Simulation summary

monoclinic WNb$_{2}$Ge$_{2}$Si$_{4}$ (space group C2/m), +3% uniaxial deformation along [001] by vdW-DF3-opt1 -> density of states within about 0.2 eV of the Fermi level 0.284 states/eV per atom
tetragonal ordered Mg$_{0.4}$Hg$_{0.6}$S (space group I-4m2) by DFT (r2SCAN) -> formation energy -0.8 eV per atom